Bi2Te2Se (0001)/GaSb (111)A junction by r2SCAN+rVV10 with HSE06 band edges → valence offset (film less substrate) -1.12 eV, conduction offset (film less substrate) -1.44 eV
IrTa on top of a-HfSiO4 by r2SCAN with HSE06 band edges (remark: a learned potential made the glass; doubtful) → hole barrier 4.65 eV
GaSb0.4375As0.5625/In0.125Al0.125Ga0.75As heterojunction, pseudomorphic on GaAs(001) by HSE06 + spin-orbit coupling → electron barrier from the first layer into the second -0.181 eV, hole barrier from the first layer into the second 0.595 eV, computed first layer's gap 0.866 eV, computed second layer's gap 1.28 eV
TaMoN (001)/tetragonal ZrO2 (100), coincidence cell 2 by r2SCAN+rVV10 → shortest distance across 2.11 Å, interface dipole 0.284 eV
Cd (10-10) on monoclinic Al2O3 (100) by r2SCAN+rVV10 with HSE06 band edges (remark: this method failed a lab check: a barrier's change between two metals on one substrate) → electron barrier 2.02 eV, hole barrier 4.62 eV
monolayer Bi2Se3 on NiAl(110) by r2SCAN+rVV10 (remark: the sheet didn't stay whole) → unrelaxed work of separation 1.72 J/m², spacing 2.12 Å, work function of the contact 4.91 eV, change of vacuum level on adding the sheet -0.138 eV
Eu/CdSe (10-10) by r²SCAN → interface energy -3.88 J/m²
Cmcm Sr3Sn2O7(100) on F-43m ZnSe(100) by r2SCAN+rVV10 → work of separation 1.02 J/m², shortest distance across 1.93 Å, interface dipole -2.53 eV
TiN (100) on Sb2TeSe2 (0001) by r2SCAN+rVV10 with HSE06 band edges (remark: this method failed a lab check: a barrier's change between two metals on one substrate) → hole barrier 0.845 eV
CaBiO2I (I4mm) by DD-r2SCANH with spin-orbit coupling → excess of the least direct gap over the band gap by DD-r2SCANH 0.18 eV
Fm-3m SrO(100) on Fm-3m MgO(100) by r2SCAN+rVV10 → work of separation 0.521 J/m², shortest distance across 2.21 Å, interface dipole -0.793 eV
TaN/InP (001) by r2SCAN with HSE06 band edges (remark: this method failed a lab check: a barrier's change between two contacts on one III–V crystal; this method failed a lab check: a barrier's change between two nitrides or other such compounds on Si or Ge) → electron barrier 0.301 eV, hole barrier 1.03 eV
XeF3 (010)/TiO2 (110) [P4_2/mnm] by r2SCAN+rVV10 → work of separation 0.747 J/m², shortest distance across 1.88 Å, interface dipole 0.311 eV
Cr2AlC (0001)/Pt (111) by r2SCAN+rVV10 → work of separation 6.23 J/m², shortest distance across 2.63 Å, contact potential -1.07 eV
Zn3Al2 (R-3m) by r²SCAN → work of adhesion to Cu(001) by r2SCAN 2.51 J/m², energy of the interface with Cu(001) by r2SCAN 0.05 J/m², wetting ratio with Cu(001) by r2SCAN 0.72
NbSe2 (0001)/Te4O9 (0001) by r2SCAN+rVV10 (remark: this method failed a lab check: work of separation) → work of separation 0.310 J/m²